Computed values

scalar-relativistic LDA run on pair of neutral Mg and Co atoms in vacuum, lowest-energy state found, zero impact parameter, as a function of c.m. collision energy (remark: not checked against measurements) finished: minimum internuclear distance at a collision energy of 1000 eV = 0.429 Å, minimum internuclear distance at a collision energy of 3000 eV = 0.2837 Å
PBEsol + Landauer transport run on C at the asymmetric 61.9° grain boundary (1 -5 5)/(-7 -1 1) (Σ17) in bcc Mo, lowest-energy decoration found, 5.64 solute atoms per nm² (remark: the same calculation in r2SCAN missed its lab check on pure metals' clean boundaries; a lower structure may exist) finished: increase in resistance-area product over the clean boundary = 0.336 fΩ m², RA = 1.24 fΩ m², mean electron reflectivity seen from the (1 -5 5) grain = 59.6 %, mean electron reflectivity seen from the (-7 -1 1) grain = 61.6 %, Landauer–Büttiker conductance per unit area = 0.4904 ×10¹⁵ S/m²
scalar-relativistic CCSD(T) run on pair of neutral Sr and Mo atoms in vacuum, lowest state found, E(AB) − E(A) − E(B) (remark: not checked against measurements; less sure, as one determinant describes the pair poorly) finished: interatomic potential at 2 Å = 3.173 eV, interatomic potential at 2.2 Å = 1.847 eV, interatomic potential at 2.4 Å = 1.167 eV
r²SCAN + Boltzmann transport with a constant mean free path run on L12 Cu3Au, r²SCAN geometry (remark: this method missed its lab check; the mean Hall coefficient's sign depends on the scattering that is assumed; the bands' parts of the mean Hall coefficient nearly cancel, so unequal scattering could change even its sign) finished: ordinary RH at 295 K (low-field limit, negative if electron-like) = -0.023 ×10⁻¹⁰ m³/C
HSE06 run on 4H-SiC, Si-site Mn, 4H polytype, charge -2, spin 5/2, on the hexagonal site of Si, about C3v symmetry, nucleus: C with 3 Si at 1.81 to 1.82 Å and 1 Mn at 2.07 Å, 2.07 Å from the atom with the most spin, mean of 3 alike finished: A(¹³C) principal value (smallest in magnitude) = -3.82 MHz, ¹³C hyperfine principal value A2 (intermediate in magnitude) = -7.15 MHz, A(¹³C) principal value (largest in magnitude) = -7.17 MHz, core spin-polarisation contribution to the ¹³C Fermi contact term = -0.01 MHz
optB88-vdW//rev-vdW-DF2 run on the reaction RuCp2* + O* → Ru(Cp)* + cyclo[CH(O)CHCHCHCH]* on Ru(0001) precovered with 5.0 O per nm², 1.59 nm² cell (remark: the same calculation in rev-vdW-DF2 missed its lab check on clean surfaces' barriers; a lower path, on which other bonds change too, may exist; the barrier may be too low, as DFT didn't follow the whole path; only an estimate, as no saddle converged) finished: activation energy Ea (reference: reactants adsorbed separately) = 1.87 eV
B2GP-PLYP-D3(BJ)//ωB97X-D3(BJ) run on the gas-phase ion-pair formation e⁻ + Nb(OEt)5 → Nb(OEt)4⁺ + OEt⁻ + e⁻ (remark: not checked against measurements) finished: reaction threshold energy from thermochemistry at 0 K = 6.98 eV
HSE06 run on interstitial H near the interface of ZrO2/SiO2 on Si(001), 6.5 Å into the Si from interface 1, the upper (001) face of Si against SiO2, bonded to 2 Si at charge +1, bonded to 1 Si at charge -1 (remark: one site in one model) finished: total spin magnetization in charge state -1 = 0.00 Bohr magnetons, distance from the H atom to its nearest bonded neighbor, Si, in the -1 charge state = 1.723 Å, Q(H) from IAO analysis, charge state -1 = -0.25 e
LAK with a full core hole on r²SCAN geometries run on amorphous indium gallium zinc oxide with an atomic ratio of In:Ga:Zn = 1:3:2, hydroxyl's O at interstitial H (charge +1) (remark: such values missed their lab check; a learned potential made the glass) finished: O K-edge onset (σ = 0.25 Mb, 1 eV broadening, calibrated to expt. ZnO peak, avg. of 16 sites) = 533.59 eV, lowest site-resolved O K-edge NEXAFS onset (16 sites, threshold of 0.25 Mb, spectra broadened by 1 eV and calibrated to the experimental peak of ZnO) = 533.10 eV, upper end of the range of oxygen K-edge onsets across 16 sites (defined at 0.25 Mb, 1 eV spectral broadening, energy axis calibrated with the measured ZnO peak) = 534.34 eV, SD (1σ) of the O K-edge XANES onset energy over 16 sites = 0.42 eV, spectral center of mass of the oxygen K-edge XAS within 528–548 eV, after 1 eV broadening and alignment to the measured ZnO peak, mean over 16 sites = 539.42 eV, O K-edge XANES centroid energy (min. of 16 sites, range 528–548 eV, broadening 1 eV, calibrated to the expt. ZnO peak) = 539.04 eV
scalar-relativistic r²SCAN run on pair of neutral Fe and Re atoms in vacuum, lowest unrestricted SCF solution located finished: S² expectation value at an internuclear distance of 0.7 Å = 3.89, S² expectation value at an internuclear distance of 0.8 Å = 3.81, S² expectation value at an internuclear distance of 0.9 Å = 3.83, S² expectation value at an internuclear distance of 1 Å = 3.77, S² expectation value at an internuclear distance of 1.1 Å = 3.76, S² expectation value at an internuclear distance of 1.2 Å = 3.76
r²SCAN+rVV10 run on clean W(110) surface, reaction AlMe3 → AlMe2* + Me* (AlMe3 = trimethylaluminium) at a full inhibitor layer of aniline (bound by aniline → C6H6N* + ½ H2; 2.0 per nm²), less one molecule per cell,, simulation cell cross-section 1.48 nm² (remark: not checked against measurements) finished: energy of the transition state with respect to the separated reactants = -2.05 eV, activation barrier relative to the adsorbed state = 0.14 eV, ΔE, separated reactants → adsorbed products = -2.75 eV
rev-vdW-DF2 run on reaction CpH* → (Cp)* + H* on Si-terminated IrSi(011) (axes b < a < c) (remark: not checked against measurements) finished: ΔE_rxn (species adsorbed separately) = 0.41 eV
TASK run on single oxygen vacancy with an added SH unit near the amorphous Al2O3/amorphous InGaZnO4 heterointerface, z = 0.2 Å into amorphous InGaZnO4, with z = 0 at interface 1 (remark: one site in one model; the passivant doesn't stay bonded at the defect; the same calculation in HSE06 missed its lab check) finished: ε(+3/+1) − E_VBM, a-InGaZnO4 = 1.16 eV
r²SCAN+rVV10 run on P21/c Hf0.5Zr0.5O2 co-doped with 6.25% Al and 6.25% Y on the cation sublattice, charge-compensated by vacancies on 3.12% of O sites, unstressed, disorder represented by a single Hf14Zr14Al2Y2O62 quasirandom cell finished: mean static dielectric constant at fixed strain = 18.0, smallest principal component of the clamped static dielectric tensor = 15.5, middle principal static relative permittivity at fixed strain = 18.7, largest principal low-frequency dielectric constant, clamped (fixed strain) = 19.6
rev-vdW-DF2 run on reaction Al(N(CH3)2)(C2H5)2* → Al(N(CH3)2)(C2H5)* + C2H5* on Al-terminated Al3Ti(110) (remark: the saddle is mainly another motion than the bond's breaking) finished: Al–C distance in the transition state, breaking bond = 2.13 Å, imaginary frequency of the transition state (magnitude, rigid slab) = 65 cm^-1, net QTAIM charge on the adsorbate in the transition state = -0.73 e, ZPE correction to the forward barrier = 0.01 eV
CCSD(T)//ωB97X-D3(BJ) run on O atom loss from gaseous PbOCl2 to form PbCl2 (remark: not checked against measurements) finished: ΔE_diss(0 K) = 1.00 eV
r²SCAN-D4/SMD//B3LYP-D4 run on aqueous-phase scission of the silicon–germanium bond in Si(GeH3)(OH)2-GeH3 (a molecular model for SiGe) by H3PO4, associative attack at 1 molar etchant, with 3 more water molecules included explicitly (remark: this method missed its lab check; ωB97M-V's barriers for Ge and SiGe are far above those from measured etch rates) finished: largest free energy barrier at 25 °C measured from the reactants or any preceding minimum = 71.7 kJ/mol, log10 of the per-bond transition state theory rate in s⁻¹ at 25 °C in 1 M etchant = 0.2
ωB97X-D3(BJ) run on gas-phase silylation reaction SiBr4 + SiH4 → SiH3SiBr3 + HBr finished: Si–Br bond distance (reacting bond, first reactant) = 2.18 Å, first-reactant Mayer bond order for the Si–Br bond that undergoes reaction = 1.26, first reactant's Hirshfeld charge on silicon = 0.25 e, length of the reacting H–Si bond in the second reactant = 1.48 Å, Mayer's bond order for the reacting hydrogen-silicon bond in the second-listed reactant = 0.96
r²SCAN run on glassy In2O3, In atom (bonded to 5 O at 2.08 to 2.17 Å), pristine, quenched model 2 (remark: such values missed their lab check, which had only other elements; a learned potential made the glass) finished: QCC C_Q for In-115 = 204 MHz, quadrupole asymmetry parameter η = 0.42
scalar-relativistic LDA run on pair of neutral N and Sn atoms in vacuum, lowest-energy state found, zero impact parameter, as a function of c.m. collision energy (remark: not checked against measurements) finished: minimum internuclear distance at a collision energy of 1 eV = 1.448 Å, minimum internuclear distance at a collision energy of 3 eV = 1.400 Å, minimum internuclear distance at a collision energy of 10 eV = 1.286 Å, minimum internuclear distance at a collision energy of 30 eV = 1.117 Å, minimum internuclear distance at a collision energy of 100 eV = 0.874 Å, minimum internuclear distance at a collision energy of 300 eV = 0.655 Å
ωB97X-D3(BJ) run on transition state of the gas-phase reaction HfCp2Cl2 + SiH(OSiH3)3 → Hf(Si(OSiH3)3)Cp2Cl + HCl, singlet path; second reactant: a molecular model of a hydride; surface modeled: silica finished: length of the breaking Hf–Cl bond = 3.25 Å, Hf-Cl Mayer bond order (breaking bond) = 0.39, length of the breaking H–Si bond = 1.88 Å, H-Si Mayer bond order (breaking bond) = 0.25, interatomic distance R(Hf-Si) of the incipient bond = 2.88 Å, Mayer bond order of the developing hafnium–silicon bond = 0.63
HSE06 run on Heusler Ni2ZrGa [Fm-3m], r2SCAN structure (remark: the lattice has imaginary phonons at 295 K in one or more functionals) finished: average carrier speed at the Fermi level = 4.49 ×10⁵ m/s
r²SCAN run on C [Fd-3m, no. 227], under uniaxial compression along [100], all other stress components relaxed finished: lateral strain in the [010] direction at 0.8% axial compression = 0.1 %, lateral strain in the [010] direction at 2% axial compression = 0.2 %, lateral strain in the [010] direction at 4% axial compression = 0.5 %, lateral strain in the [010] direction at 6% axial compression = 0.8 %, lateral strain in the [010] direction at 8% axial compression = 1.2 %, lateral strain in the [010] direction at 10% axial compression = 1.6 %
r²SCAN with HSE06 band edges run on Pb2ZrTiO6 [R3m], Al on Zr's site (remark: a further charge may be stable; this method missed its lab check) finished: max. stable charge state q = 1 e, q_min (lowest stable charge state) = -1 e